Ti5Si3O (P6_3/mcm), neutral Si vacancy defect (Vac_Si), vs. pure elements, 36 atoms/cell / r2SCAN / formation energy 3.42 eV
murdochite-type Mg6MnO8, neutral O vacancy defect (Vac_O) (5-fold site), vs. pure elements, 30 atoms/cell / PBEsol / formation energy 5.34 eV
MgLa2Ni4Ge3 (P-4m2), neutral interstitial Ge (Ge_i), vs. pure elements, 30 atoms/cell / BEEF-vdW (remark: doubtful: it includes the strain energy of another functional's geometry) / formation energy 1.67 eV
MgCu5Ga2 (P4/mmm), neutral Cu vacancy (14-fold site), 32-atom cell, from the pure elements / r2SCAN+D3(BJ) (remark: doubtful: it includes the strain energy of another functional's geometry) / formation energy 0.54 eV